Q: What does r2SCAN shifted to the HSE06 gap give for KErP2S7 (P2_1/c, No. 14) (remark: 4f levels left out)?
A: The direct absorption onset at α = 1 μm⁻¹ is 3.84 eV, the computed absorption onset relative to the band gap is 0.10 eV, the direct absorption onset at α = 10 μm⁻¹ is 4.17 eV, the coefficient of direct absorption for 589 nm light is 0.00 per μm and the limiting efficiency of a 0.5-micrometre-thick solar cell based on the direct absorption spectrum is 0.2 %.

Task: estimate the r2SCAN shifted to the HSE06 gap result for Rb2KRuOF5 (I4mm, No. 107).
Answer: direct absorption onset at α = 1 μm⁻¹ 3.79 eV, computed absorption onset relative to the band gap 0.48 eV, direct absorption onset at α = 10 μm⁻¹ 5.86 eV, coefficient of direct absorption for 589 nm light 0.00 per μm and limiting efficiency of a 0.5-micrometre-thick solar cell based on the direct absorption spectrum 0.3 %

Q: What does r2SCAN shifted to the HSE06 gap + SOC give for Cs5TlCl6 (C2/m, No. 12)?
A: The direct absorption onset at α = 1 μm⁻¹ is 5.17 eV, the computed absorption onset relative to the band gap is 0.00 eV, the direct absorption onset at α = 10 μm⁻¹ is 5.17 eV, the coefficient of direct absorption for 589 nm light is 0.00 per μm and the limiting efficiency of a 0.5-micrometre-thick solar cell based on the direct absorption spectrum is 0.0 %.

Task: estimate the r2SCAN shifted to the HSE06 gap result for MgIn2SnO6 (R3, No. 146).
Answer: direct absorption onset at α = 1 μm⁻¹ 3.84 eV, computed absorption onset relative to the band gap 0.39 eV, direct absorption onset at α = 10 μm⁻¹ 4.47 eV, coefficient of direct absorption for 589 nm light 0.00 per μm and limiting efficiency of a 0.5-micrometre-thick solar cell based on the direct absorption spectrum 0.5 %

Q: What does r2SCAN+U shifted to the HSE06 gap give for fairfieldite (Ca2Mn(PO4)2·2H2O)?
A: The direct absorption onset at α = 1 μm⁻¹ is 6.34 eV, the computed absorption onset relative to the band gap is 0.53 eV, the direct absorption onset at α = 10 μm⁻¹ is 7.93 eV, the coefficient of direct absorption for 589 nm light is 0.00 per μm and the limiting efficiency of a 0.5-micrometre-thick solar cell based on the direct absorption spectrum is 0.0 %.

Task: estimate the r2SCAN+U+rVV10 shifted to the HSE06 gap result for SrCa2VCl8 (P2/m, No. 10).
Answer: direct absorption onset at α = 1 μm⁻¹ 5.37 eV, computed absorption onset relative to the band gap 1.03 eV, direct absorption onset at α = 10 μm⁻¹ 7.14 eV, coefficient of direct absorption for 589 nm light 0.00 per μm and limiting efficiency of a 0.5-micrometre-thick solar cell based on the direct absorption spectrum 0.0 %

Q: What does r2SCAN+U shifted to the HSE06 gap give for CeZrF7 (P2_1, No. 4)?
A: The direct absorption onset at α = 1 μm⁻¹ is 5.11 eV, the computed absorption onset relative to the band gap is 0.66 eV, the direct absorption onset at α = 10 μm⁻¹ is 9.66 eV, the coefficient of direct absorption for 589 nm light is 0.00 per μm and the limiting efficiency of a 0.5-micrometre-thick solar cell based on the direct absorption spectrum is 0.0 %.

Q: What does r2SCAN shifted to the HSE06 gap give for CaPtNpO6 (P-31c, No. 163)?
A: The direct absorption onset at α = 1 μm⁻¹ is 3.16 eV, the computed absorption onset relative to the band gap is 0.16 eV, the direct absorption onset at α = 10 μm⁻¹ is 3.57 eV, the coefficient of direct absorption for 589 nm light is 0.00 per μm and the limiting efficiency of a 0.5-micrometre-thick solar cell based on the direct absorption spectrum is 3.0 %.

Q: What does r2SCAN+U shifted to the HSE06 gap give for YAc2MoO6 (P2_1/c, No. 14)?
A: The direct absorption onset at α = 1 μm⁻¹ is 3.37 eV, the computed absorption onset relative to the band gap is 0.28 eV, the direct absorption onset at α = 10 μm⁻¹ is 5.28 eV, the coefficient of direct absorption for 589 nm light is 0.00 per μm and the limiting efficiency of a 0.5-micrometre-thick solar cell based on the direct absorption spectrum is 1.8 %.

Q: What does r2SCAN+rVV10 shifted to the HSE06 gap give for C2H4Cl2Pt (P-1)?
A: The direct absorption onset at α = 1 μm⁻¹ is 3.89 eV, the computed absorption onset relative to the band gap is 0.23 eV, the direct absorption onset at α = 10 μm⁻¹ is 4.80 eV, the coefficient of direct absorption for 589 nm light is 0.00 per μm and the limiting efficiency of a 0.5-micrometre-thick solar cell based on the direct absorption spectrum is 0.2 %.

Task: estimate the r2SCAN+U+rVV10 shifted to the HSE06 gap result for Tl3FeCl5 (I422, No. 97).
Answer: direct absorption onset at α = 1 μm⁻¹ 3.64 eV, computed absorption onset relative to the band gap 0.28 eV, direct absorption onset at α = 10 μm⁻¹ 4.79 eV, coefficient of direct absorption for 589 nm light 0.00 per μm and limiting efficiency of a 0.5-micrometre-thick solar cell based on the direct absorption spectrum 0.8 %

Task: estimate the r2SCAN shifted to the HSE06 gap result for ZnCm2TiO6 (P2_1/c, No. 14).
Answer: direct absorption onset at α = 1 μm⁻¹ 4.64 eV, computed absorption onset relative to the band gap 0.01 eV, direct absorption onset at α = 10 μm⁻¹ 4.77 eV, coefficient of direct absorption for 589 nm light 0.00 per μm and limiting efficiency of a 0.5-micrometre-thick solar cell based on the direct absorption spectrum 0.0 %

Q: What does r2SCAN shifted to the HSE06 gap give for Rb2PbBe2F8 (R-3m, No. 166)?
A: The direct absorption onset at α = 1 μm⁻¹ is 7.24 eV, the computed absorption onset relative to the band gap is 0.07 eV, the direct absorption onset at α = 10 μm⁻¹ is 7.27 eV, the coefficient of direct absorption for 589 nm light is 0.00 per μm and the limiting efficiency of a 0.5-micrometre-thick solar cell based on the direct absorption spectrum is 0.0 %.

Task: estimate the r2SCAN+U shifted to the HSE06 gap result for congolite (iron chlorine boracite).
Answer: direct absorption onset at α = 1 μm⁻¹ 4.22 eV, computed absorption onset relative to the band gap 0.09 eV, direct absorption onset at α = 10 μm⁻¹ 6.33 eV, coefficient of direct absorption for 589 nm light 0.00 per μm and limiting efficiency of a 0.5-micrometre-thick solar cell based on the direct absorption spectrum 0.0 %

Q: What does r2SCAN+rVV10 shifted to the HSE06 gap give for KCuAl2Cl8 (R-3)?
A: The direct absorption onset at α = 1 μm⁻¹ is 5.74 eV, the computed absorption onset relative to the band gap is 1.29 eV, the direct absorption onset at α = 10 μm⁻¹ is 6.09 eV, the coefficient of direct absorption for 589 nm light is 0.00 per μm and the limiting efficiency of a 0.5-micrometre-thick solar cell based on the direct absorption spectrum is 0.0 %.

Task: estimate the r2SCAN+rVV10 shifted to the HSE06 gap result for TlNpBr4 (C2/c).
Answer: direct absorption onset at α = 1 μm⁻¹ 2.95 eV, computed absorption onset relative to the band gap 0.00 eV, direct absorption onset at α = 10 μm⁻¹ 4.47 eV, coefficient of direct absorption for 589 nm light 0.00 per μm and limiting efficiency of a 0.5-micrometre-thick solar cell based on the direct absorption spectrum 5.0 %